Ba2NiCu3Si2 (P3m1); DFT (PBEsol); volume per atom 20 Å^3/atom
Pb4ZnS4Se (R3m); SevenNet-0 (machine-learned potential); enthalpy of formation -0.5 eV per atom
Mn5Ga2Ge (#119), (001) biaxial strain, ε = +2%; hybrid DFT (HSE06) (remark: not the ground state); net magnetization 0.0 Bohr magnetons per atom
CsK2Cr3Te6 (C2/m), spins alternating (001) planes; DFT (r2SCAN); volume per atom 31 Å^3/atom
ScAlSi2 (#164); PET-OMat-S (machine-learned potential); c44 42.60 GPa; polycrystalline Poisson's ratio ν (Hill average) 0.326; longitudinal sound velocity vl (polycrystalline) 6.551 km/s; polycrystalline transverse sound velocity 3.327 km/s; Debye temperature derived from elastic moduli 424.0 K
Ti4CoNi3Si4 (#6), uniaxially strained by -1.5% along [010]; DFT (PBEsol); calculated bandgap 0.0 eV
LaAlO (#129), (001) biaxial strain, ε = +1%; DFT (r2SCAN); volume per atom 23 Å^3/atom
Hf2RuPdP2 (#115); DFT (r2SCAN); calculated direct gap Eg,dir 1.019 eV
Co4Ga3Al (R-3m); optB86b-vdW; DOS near EF (about ±0.2 eV) 0.651 states/eV per atom
ZrSn2PtS8 (#156), uniaxially strained by +3% along [1-100]; hybrid DFT (HSE06); calculated bandgap 1.3 eV
orthorhombic perovskite MgTiO3 (#62); RS-DDH; calculated direct gap Eg,dir 3.970 eV [observed: MgTiO3 (R-3): band gap = 3.7 eV (298 K)]
Cu2TiF6 (#162); DFT (PBEsol); ρ_calc 4.547 g/cc; mean distance to the closest neighbouring atom 1.966 Å; lattice constant a 5.062 Å; c 4.755 Å; average Cu-site bond length (6 nearest neighbors) 2.167 Å
Ta2MnNi (#123); DFT (r2SCAN); volume per atom 14 Å^3/atom
Cs2Cu2Cd2Se3S (Cm), +2.25% uniaxial strain along [100], other dimensions held; DFT (r2SCAN); calculated direct gap Eg,dir 2.260 eV
Mg2Sc2Ti (#139), shear strain of +1.5% between the [001] and [110] directions; TPSS; calculated bandgap 0.0 eV
In2ZrBr6 (#148); DSH; calculated direct gap Eg,dir 3.585 eV
Sc2FeAl4Ge2 (#139); DFT (r2SCAN); bulk elastic modulus 102 GPa
ordered Zr0.5Ti0.5WC2 (#12); BLYP; enthalpy of formation -0.6 eV per atom
Ga4AlN2As3 (#160), uniaxially strained by +1% along [1-100]; DFT (PBEsol); DOS near EF (about ±0.2 eV) 0.071 states/eV per atom; strain energy per atom 0.529 meV/atom; uniaxial tensile stress (negative in compression) 0.941 GPa
In5AlP5As (P3m1); vdW-DF-C09 (remark: doubtful: it includes the strain energy of another functional's geometry); enthalpy of formation -0.2 eV per atom
CsVS2O8 (#12); DFT (r2SCAN); volume per atom 15 Å^3/atom
CuAgSn (#166); DFT (PBEsol); enthalpy of formation 0.1 eV per atom
BaCu2Al (#166); DFT (r2SCAN); enthalpy of formation -0.2 eV per atom
C7H3ClN2O2 (#2), at 4.5 GPa; DD-PBE0; calculated direct gap Eg,dir 4.455 eV
C7H3F2N (#11), at 1 GPa; r²SCAN+D3(BJ); electron band mass 2.21 m0
Nb5Mn4Co (P4/mmm); DFT (LDA); calculated bandgap 0.0 eV
Fe3CoPd4 (P4/mmm); EAM (force field); c44 88.11 GPa; polycrystalline Poisson's ratio ν (Hill average) 0.356; longitudinal sound velocity vl (polycrystalline) 5.011 km/s; polycrystalline transverse sound velocity 2.371 km/s; Debye temperature derived from elastic moduli 335.1 K
CoCu3Ni3 (#44); PET-OMat-S (machine-learned potential); polycrystalline shear modulus in the Voigt-Reuss-Hill approximation 73.20 GPa; polycrystalline Young's modulus (Hill) 192.8 GPa; polycrystalline Poisson's ratio ν (Hill average) 0.317; longitudinal sound velocity vl (polycrystalline) 5.497 km/s; polycrystalline transverse sound velocity 2.847 km/s; Debye temperature derived from elastic moduli 424.3 K
Rb2CrCl2Br2 (#139), spins antiparallel between neighbouring (001) planes; DFT (PBEsol); volume per atom 29 Å^3/atom
Hf2BiAs (#166); DFT (PBEsol); bulk elastic modulus 108 GPa
B20 MnSi, at 5 GPa; DFT (PBEsol); calculated bandgap 0.0 eV [observed: MnSi (P213) at ambient pressure: band gap = 0 eV (a metal, no gap)]
KLaSn2O6 (P4/mmm); DFT (r2SCAN) (remark: doubtful); directional harmonic mean hole mass ⟨1/mh*⟩⁻¹ 1.956 m0